HSE06 + one-dimensional multiphonon theory predicts that a vacancy of Si in zinc-blende SiGe in F-43m (an ordered alloy, net spin 1 μB at charge +1 and 0 μB at charge 0) (remark: the spin is unsure; a lower electronic state was found; such values missed their lab check badly, and real capture can be far faster) has a direct multiphonon capture cross-section at 450 K (hole capture at charge 0) of 2.7e-14 cm².
HSE06 + one-dimensional multiphonon theory gives a vacant Sc site in cubic O₃Sc₂ in Ia3̄ (on the Sc site with 6 O neighbours at a mean 2.12 Å, net spin 0 μB at charge -1 and 1 μB at charge -2, in a metastable form at charge -2) (remark: one charge is never the lowest (negative U); a lower electronic state was found; the carrier changes its orbital on the way; one vibration describes it poorly; other routes probably dominate; near or past the s-wave limit, so it only shows fast capture; such values missed their lab check badly, and real capture can be far faster) a direct multiphonon capture cross-section at 450 K (hole capture at charge -2) of 2.9e-15 cm².
HSE06 + one-dimensional multiphonon theory predicts that the complex formed by the H interstitial and a vacant O site in monoclinic HfO₂ (on the O site with 3 Hf neighbours at a mean 2.08 Å, net spin 0 μB at charge +1 and 1 μB at charge 0) (remark: one charge is never the lowest (negative U); from an extrapolated curve; other routes probably dominate; such values missed their lab check badly, and real capture can be far faster) has a direct multiphonon capture cross-section at 450 K (electron capture at charge +1) of 7.1e-15 cm².